DFT results

Calculations on tetragonal LaRh2Si2 [I4/mmm, No. 139] with phonons alone in r2SCAN, at 300 K yield an electron mean free path λ at 300 K (r2SCAN, with any SOC correction) of 8.1 nm and a phonon contribution to the electrical resistivity at 300 K at the r2SCAN level, with any spin-orbit coupling (SOC) correction included of 23.98 μΩ cm.
Calculations on Hf4CO [P2/m] with r2SCAN yield an atomic volume of 16 Å3/atom.
With PBEsol, we obtain for the (10-12) facet of hexagonal AuCaP [P6_3/mmc, No. 194] a γ_surf of 0.8 J/m².
With HSE06, we obtain for orthorhombic Cd3HgS4 [Pmn2_1, No. 31] an atomic volume of 26 Å3/atom.
Calculations on rhombohedral Mg2Ni3Zn [R-3m, No. 166] with r2SCAN yield a volumetric mass density of 5.97 g/cm³, an energy relative to competing phases of 5 meV/atom, an energy of cohesion of 3.35 eV per atom and a DOS(E_F) of 0.73 per eV per atom.
Calculations on the (100) facet of orthorhombic GeLi2Se3 [Cmc2_1, No. 36] with r2SCAN yield a γ_surf of 0.2 J/m².
Calculations on cubic O8Sn3Zn2 [P4_332, No. 212] with G0W0 from r2SCAN (with r2SCAN's spin-orbit coupling added) yield a calculated G0W0+SOC direct band gap of 4.09 eV and a calculated energy difference between the lowest direct and fundamental quasiparticle gaps (G₀W₀ including spin–orbit coupling) of 0.11 eV.
Calculations on tetragonal O7RuSr3Ti [I4mm, No. 107] with r2SCAN+U yield an atomic volume of 13 Å3/atom.
With r2SCAN+rVV10, we obtain for tetragonal GeNb4Ni [P4/mcc, No. 124] an atomic volume of 16 Å3/atom.
Calculations on the (211) surface of UNi8 [I4/mmm] (no spin) with r2SCAN yield a work function of 4.1 eV.
Calculations on orthorhombic MgO5Sn2 [Cmcm, No. 63] with harmonic phonons in HSE06 (as a correction to r2SCAN's) yield an rms vibrational amplitude of oxygen along a single axis at 298 K with the HSE06 hybrid functional of 0.082 Å and a phonon band centre ω_av of O at the HSE06 level of 458 cm-1.
Calculations on orthorhombic CaMnO4Sn [Imma, No. 74] with r2SCAN+U with independent particles and r2SCAN+U's gap, where absorption reaches 1 per μm (remark: 2.49 eV above the gap) yield a photon energy at which the absorption coefficient reaches 1 μm⁻¹ of 3.56 eV.
Calculations on tetragonal Ba4H10Li3 [I4/mmm, No. 139] with r2SCAN yield a Q_LSP (−ε′/ε″) at 1064 nm of 0.00, an optical reflectance for 1064 nm light of 20 % and a 1064 nm reflectivity contrast between light polarizations of 10 points.
With r2SCAN+U, we obtain for tetragonal GeNiO6Te [P4_2nm, No. 102] a volumetric mass density of 6.38 g/cm³ and an energy relative to competing phases of -5 meV/atom.
With the Boltzmann equation for a metal (r2SCAN, scaled by Ziman's formula, with PBEsol's spin-orbit correction), we obtain for orthorhombic GeLa4Te3 [Cmmm, No. 65] a Ziman resistivity ρ_e-ph at T = 77 K of 7.22 μΩ cm.
With the Bethe-Salpeter equation (on r2SCAN's bands), we obtain for monoclinic LiOH·H2O [C2/m, No. 12] a S_1 exciton binding energy (BSE) of 1.403 eV, an exciton singlet–triplet splitting of 337.4 meV, an oscillator strength of the first bright exciton along its strongest polarization direction of 6.6 per nm³, a total oscillator strength of the first bright excitonic transition of 2.20 per nm³, an offset above S_1 of the lowest singlet exciton that is not optically dark of 0.000 meV and a first bright exciton energy above S_1 of 0.000 meV.